DFT results

Within PBEsol, V substituting for Sr in tetragonal SrTiO3 (space group I4/mcm) (1 in 8) (remark: doubtful: differences from other cells or methods may come from unequal k-meshes, smearings or other settings) is found to have a maximum spin magnetic moment on a single atom of 2.057 μ_B.
Te-site As (next to 1 Cd, 2 Mg and 1 Zn) in ordered Mg0.25Cd0.25Zn0.5Te (space group #6) (doped with 6.25% arsenic) was studied in DSH, where its maximum spin magnetic moment on a single atom equals 0.164 μ_B.
HgMnO3 (space group #148) was studied in r2SCAN+rVV10, where its maximum spin magnetic moment on a single atom equals 2.603 μ_B.
B-site Sn in Be2BO3F (space group #167) (on 1 of 6 sublattice sites) was studied in HSE06 (remark: doubtful: two programs disagree under PBEsol), where its maximum spin magnetic moment on a single atom equals 0.140 μ_B.
Within PBEsol+SOC, Cs2NiCl5 (space group I4mm) is found to have a maximum spin magnetic moment on a single atom of 0.651 μ_B and a largest single-atom μ_orb (magnitude) of 0.018 μ_B.
Within r2SCAN+D3(BJ), a 2D sheet of VTe2 (space group #160) (3 layers thick) is found to have a maximum spin magnetic moment on a single atom of 1.240 μ_B.
Within r2SCAN+rVV10, SrRuIrO6 (space group #149) (remark: doubtful) is found to have a maximum spin magnetic moment on a single atom of 1.428 μ_B.
Ba3NiO4 (space group #167) was studied in AK13, where its maximum spin magnetic moment on a single atom equals 1.381 μ_B.